Compound, Symmetry, Case, Functional, Remark, Result
bare monoclinic WO3(001), -, "ordered monolayer of the carboxylic acid C7HF5O2 (R-COOH → RCOO* + H*, R = pentafluorophenyl, H* on a surface anion), 3.69 molecules per nm², 2 per cell", rev-vdW-DF2, "this kind of calculation missed its lab check; such changes were mostly too negative; protons moved, so the layer isn't quite the equation's product", "ΔΦ (vacuum level shift, no band bending) -1.00 eV"
ScF3(100) at its fivefold site, -, "ligand transfer F* + SiCl4 → Cl* + SiFCl3, which hands Cl to a top Sc atom (originally bonded to 5 F), 1.62 nm² cell", ωB97M-V//r2SCAN+rVV10, r2SCAN+rVV10 missed its lab check on barriers; a more strongly bound state lies off this path, "Ea,overall (largest rise from any state to a later one, incl. desorption) 0.34 eV"
"H/RuAl(100) (adatom, Al-terminated surface, preadsorbed I at 5.6 nm⁻²)", -, supercell area of 1.07 nm², rev-vdW-DF2, this method missed its lab check on clean surfaces, reaction energy of formation from gaseous H2 -0.21 eV; adsorption energy difference from the bare surface (positive if weaker) -0.01 eV
monoclinic ordered Sc0.125Al0.875N, #8, "vanadium-on-Al substitution, atomically ordered alloy, substitution at the 2a Wyckoff site, 4 neighbouring N atoms, average site–N distance 1.91 Å", DFT-r2SCAN, -, "number of unpaired electrons in the +2 charge state 0.0; number of unpaired electrons in the +1 charge state 1; number of unpaired electrons in the 0 charge state 2; number of unpaired electrons in the -1 charge state 3; number of unpaired electrons in the -2 charge state 4; local magnetic moment on the V atom in charge state +1, within its PAW sphere 0.97 Bohr magnetons"
antipolar o-Hf0.5Zr0.5O2 (Pbca) with 6.25% Sr cation substitution compensated by 3.12% vacancies on the O sublattice, -, "epitaxially strained to the (111) plane of the polar phase at +2% biaxial strain, in its own lowest-energy orientation, single Hf15Zr15Sr2O62 SQS", r2SCAN+rVV10, not checked against measurements, "energy difference from the polar Pca2_1 film, E − E_film(Pca2_1) -15.7 meV per formula unit"
single Co adatom on the Zn(0001) surface, -, -, transition-state theory on r2SCAN+rVV10, "this method missed its lab check on barriers; the adatom is metastable, as it's lower once it enters or rearranges the surface; functionals disagree on its spin; the prefactor is assumed, and may be tenfold off", exchange rate per path with a surface atom at 25 °C 61000 s⁻¹; exchange rate per path with a surface atom at 100 °C 2.2e+06 s⁻¹; exchange rate per path with a surface atom at 250 °C 1.3e+08 s⁻¹; exchange rate per path with a surface atom at 400 °C 1.2e+09 s⁻¹
amorphous ternary oxide containing gallium and zinc in a mole ratio of 1 to 1, -, "Zn atom (with a share of the trapped electrons; neighbours O at 1.89, 1.93 and 2.18 Å; nearest metal Ga at 2.40 Å; 4.86 Å from the defect) at interstitial H (charge -1; as a hydroxyl; nearest metals Zn at 2.4 Å, Ga at 2.4 Å, Zn at 2.4 Å, Zn at 2.6 Å and Ga at 3.2 Å)", DFT-r2SCAN, a learned potential made the glass; metals trap two of the electrons; includes a lasting rearrangement of the glass, Δns in the atomic sphere relative to the same atom without the defect 0.08
adsorbate-free Si(111) 2×2 reconstruction with adatoms and rest atoms, -, "etch step CF3I(g) → CF3 (on 1 Si) + I (on 1 Si) (CF3I breaking its C-I bond), 1.54 nm² supercell", transition-state theory on HSE06-D3(BJ)//r2SCAN+rVV10, not checked against measurements, "log10 of the rate of passing over the activation barrier in s⁻¹ per available site, gas reactant at 1 Torr, 25 °C 4.2; log10 of the rate of passing over the activation barrier in s⁻¹ per available site, gas reactant at 1 Torr, 250 °C 3.1; log10 of the rate of passing over the activation barrier in s⁻¹ per available site, gas reactant at 1 Torr, 600 °C 2.8; log10(k/s⁻¹) from the adsorbed state at 25 °C 6.4; log10(k/s⁻¹) from the adsorbed state at 250 °C 9.1; log10(k/s⁻¹) from the adsorbed state at 600 °C 10.6"
zinc-blende GaAs, F-43m, "O on As's site next to a vacancy of As, net spin 0 μB at charge +2 and 1 μB at charge +1, in a metastable form at charge +2", DD-r2SCAN, one charge is never the lowest (negative U), mass-weighted atomic displacement between the relaxed +2 and +1 charge states 7.53 amu^½ Å; peak atomic displacement for the +2/+1 charge-state pair 0.62 Å
pristine Al(111), -, "Ni atom (in C3NiO3; bonded to 3 C, and to 3 Al of the surface) of the adsorbed product of the step Ni(CO)4 → Ni(CO)3* + CO*, adsorption density 0.91 nm⁻²", PBEsol ΔSCF on r2SCAN+rVV10 geometries, not checked against measurements; the product may have lower forms; less sure for a transition metal in a compound, Ni 2p3/2 BE shift from Ni with 4 bonded C neighbors in Ni(CO)4 vapor (WF of the adsorbate-free surface added) -2.80 eV
5-fold site on the GaF3(01-12) surface, -, "top Ga atom (originally bonded to 5 F) carrying 1 CO, 2.01 nm² supercell", r2SCAN+rVV10, -, Bader charge on Ga 2.19 e; summed ligand Bader charge 0.12 e; distance the Ga atom is displaced outwards 0.15 Å; bond length from the Ga atom to its nearest bonded surface atom 1.87 Å; number of bonds still linking the Ga atom to the surface 5
W, Im-3m, "Ir on W's site at the ⟨100⟩ edge dislocation, Burgers vector ⟨100⟩, line along ⟨011⟩, glide plane (011), one defect per 8.9 Å of line", r2SCAN on PBEsol geometries, this method missed its lab check, "defect–dislocation interaction energy, with attraction counted as positive 2.06 eV"
orthorhombic Hf0.5Zr0.5O2 between TiN(111) electrodes with 5.6 more O per nm², -, O atom (bonded to 2 Hf at 2.03 to 2.16 Å and 1 Zr at 2.05 Å; 2.9 Å from the defect's centre; 4.2 Å into the orthorhombic Hf0.5Zr0.5O2 from the electrode's outer plane that the polarization points away from) at Al on Zr's site (3.1 Å into the orthorhombic Hf0.5Zr0.5O2 from the electrode's outer plane that the polarization points away from) in a stack, LAK ΔSCF on r2SCAN geometries, atoms' shifts narrowly missed their lab check; one small model of the interface; the oxide has a head-to-head domain wall; the oxide's binding energies are probably too high, "O 1s CEBE (zero at EF, scale calibrated to one measured line) 531.20 eV"
monoclinic Al3YN4, #8, "Sr-on-Y substitution (SrY), ordered alloy", DFT-HSE06, a further charge may be stable; not checked against measurements, highest stable charge q 3 e; lowest stable defect charge state -1 e
cubic Cu, #225, "solute Co on the (100) surface, unreconstructed vicinal (9 -1 1) surface, steps along [011], terrace width 11.4 Å, one Co per 7.6 Å of step length, Co substituting for a surface-layer Cu atom at the foot of the step", LDA on rescaled PBEsol geometries, -, magnetic moment on the Co atom 1.1 Bohr magnetons
gas-phase ligand transfer Hf(N(CH3)2)4 + SiH(CH3)3 -> HfH(N(CH3)2)3 + Si(CH3)3(N(CH3)2), -, -, r2SCAN-D4//ωB97X-D3(BJ), not checked against measurements, H(products) − H(reactants) at 298 K 40.6 kJ/mol
rhombohedral TaLiO3, #161, "LiNbO3-type, equibiaxial tensile strain in the (0001) plane, relaxed along the plane normal", DFT-r2SCAN, the structure may change to another form before the highest stress; past the first instability in r2SCAN, lowest Christoffel eigenvalue ρv² over all propagation directions (10.5% biaxial strain) -210.7 GPa; lowest Christoffel eigenvalue ρv² over all propagation directions (12% biaxial strain) -11.2 GPa; lowest Christoffel eigenvalue ρv² over all propagation directions (13.2% biaxial strain) -440.2 GPa; lowest Christoffel eigenvalue ρv² over all propagation directions (20% biaxial strain) -101.3 GPa
α-AlF3(01-12) at the hexacoordinated surface site, -, "reaction Al* + F* + C2H6(g) → Al(C2H5)* + HF(g) at a top Al atom (originally bonded to 6 F), 1.92 nm² supercell", rev-vdW-DF2//r2SCAN+rVV10, not checked against measurements, ligand-uptake reaction energy 2.05 eV
4H-SiC, #186, "vacancy–P complex (VC–PSi), at the h site of Si and the k site of C, spin moment 1 μB in charge state 0 and 0 μB in charge state -1", HISS + one-dimensional multiphonon theory with HSE06 coupling, "such values missed their lab check badly, and real capture can be far faster", "electron trapping cross-section at 300 K, direct multiphonon mechanism, trap charge 0 before capture 2.6e-15 cm²"
"bare θ-TaN(0001), ending in Ta", -, "O atom (in CH3O; bonded to C, and to 3 Ta of the surface) of reacted MeOH (split into CH3O (on Ta) and H (on Ta)), adsorption density 1.12 nm⁻²", RPBE ΔSCF on r2SCAN+rVV10 geometries, "its lab check passed, but had no case like this; the surface is metastable, as it has a lower form; other products may be lower", "binding energy of the O 1s photoemission line (zero at the Fermi level, calibrated using one measured line) 532.68 eV"
orthorhombic Si2N2O, #36, "Ni-on-Si substitution (NiSi), charge +1, spin 5/2, about C1 symmetry, nucleus: N with 2 Si at 1.75 Å and 1 Ni at 1.89 Å, 1.89 Å from the atom with the most spin, mean of 2 alike", DFT-HSE06, -, net p-electron spin within the atom's projector augmented-wave sphere 0.526 electrons
O vacancy in the interfacial region of orthorhombic HfO2(100) on amorphous SiO2, -, "5.0 Å into the amorphous SiO2 from interface 1, total charge 0, reaction: Si-Si + a free H atom → Si• + H-Si, or a bridge of H", RPBE, one path at one site in one model; an end point may not be fully relaxed; may include a change elsewhere in the stack; not checked against measurements, "relative energy of the transition state, referenced to the neutral site plus a free H atom 0.18 eV; E_final (ref. neutral site + isolated H atom) -1.23 eV"
fluorine-terminated rutile GeO2(110) slab (5.6 on-top and 5.6 bridge-site F per nm²) that has adsorbed 1.9 HF per nm², -, "removal of one surface atom as H2O(g), 1.07 nm² supercell", rev-vdW-DF2//r2SCAN+rVV10, not checked against measurements; an upper bound; sensitive to the slab's thickness, "ΔE_rem (minimum over sites found, any ligands supplied by the surface) 2.42 eV"
W(NtBu)2(NMe2)2 adsorbed on bare β-Ga2O3(010), -, "non-dissociative adsorption, θ = 0.49 nm⁻²", r2SCAN+rVV10, "not checked against measurements; the surface is metastable, as it has a lower form", adsorbate binding energy Eb (more negative = stronger binding) -4.49 eV
reaction NiCp(NO)* → Ni(NO)* + (Cp)* on Ni/Si-terminated NiSi(111) precovered with 4.3 I per nm², -, supercell area of 1.16 nm², r2SCAN+rVV10//rev-vdW-DF2, "the same calculation in rev-vdW-DF2 missed its lab check on clean surfaces' barriers; the layer rearranges into a higher form than its reference, and a lower one may exist; the saddle has no imaginary mode on a rigid slab; DFT didn't follow the whole path; the saddle is mainly another motion than the bond's breaking; further bonds break past the saddle", "intrinsic activation energy of the surface step, from the adsorbed reactant 1.64 eV"
bare monoclinic HfO2(-111), -, "C atom (in C3H7O; bonded to 3 H and C; one of 2 alike) of the adsorbed product of the step Ti(OiPr)4 → Ti(OiPr)3* + OiPr*, coverage 0.76 per nm²", HSE06 ΔSCF on r2SCAN+rVV10 geometries, "its lab check passed, but had no case like this; the product may have lower forms", "C 1s core-level binding energy (CLBE, from the surface's pre-adsorption vacuum level, aligned to one measured peak) 289.55 eV"
hexagonal AlN, #186, "Sc on Al's site at the threading edge (a-type) dislocation, Burgers vector 1/3⟨11-20⟩, line along [0001], glide plane (1-100), core structure: 4 ring, one defect per 10.0 Å of line", HSE06 on r2SCAN geometries, "the same calculation in r2SCAN missed its lab check in Si; the clean core has a lower form, which was corrected for", "defect–dislocation interaction energy at defect charge q = 0, with attraction counted as positive 2.33 eV"
Ge, -, "substitutional Co atom (CoGe), at the measured lattice, charge 0, spin 1/2, about C3v symmetry, nucleus: Co with 4 Ge at 2.35 to 2.38 Å, part of the defect and with the most spin", DD-PBE0 on HSE06 geometries, may be spin-contaminated, Voronoi spin population of the atom 1.420 electrons
amorphous ternary oxide containing indium and gallium in a mole ratio of 2 to 1, -, "O atom (bonded to 4 In; 2.93 Å from the defect) at interstitial H (charge +1; as a hydroxyl; nearest metals In at 2.6 Å, Ga at 2.6 Å, In at 2.7 Å, In at 2.8 Å and In at 3.5 Å)", HSE06 on r2SCAN geometries, such values missed their lab check; a learned potential made the glass, ¹⁷O C_Q -2.08 MHz
H-decorated P_Si near the (001) Si–HfO2 interface, -, "0.4 Å deep in Si, interface 1, top HfO2/Si(001) interface", HISS, one site in one model; includes a wider rearrangement of the stack; the passivant doesn't stay bonded at the defect; not checked against measurements, "binding energy of H relative to a free H atom (positive if bound), charge state +1 before and after binding 0.77 eV; dissociation energy to release a free H atom with the Fermi level at the VBM of Si (positive if bound) 2.18 eV"
ZnInGaO4, R3m, "Al on Zn's site, ordered model, charge +1, no free-carrier scattering, 1e20 defects/cm³", r2SCAN + T-matrix and Boltzmann transport, "this method missed its lab check on dopants that give free carriers; the defect's scattering is probably a little low; the real, disordered material conducts heat much less well", lattice thermal conductivity along the c axis at 300 K 16.2 W/m-K
a-InGaZnO (In:Ga:Zn = 1:4:1), -, "Ga atom (bonded to 5 O; 2.59 Å from the defect) at an O vacancy holding two H (charge +2; as one H on metal and a hydroxyl; the missing O was bonded to 3 Ga and 1 Zn; nearest metals Ga at 1.8 Å, Ga at 2.0 Å, Ga at 2.4 Å, Zn at 2.7 Å and Ga at 3.5 Å)", HSE06 on r2SCAN geometries, "such values missed their lab check; a learned potential made the glass; the sign means little, as η is near 1", NQCC C_Q for Ga-71 -14.2 MHz